Calculated properties

Ba$_{3}$Y$_{2}$MoO$_{9}$ [P-3m1, trigonal] by B1WC → theoretical band gap 3.25 eV
IrAgPtNiAl4 [Pmmm] by vdW-DF-C09 → density of electronic states g(E) within roughly 0.2 eV on either side of the Fermi level 0.324 states/eV per atom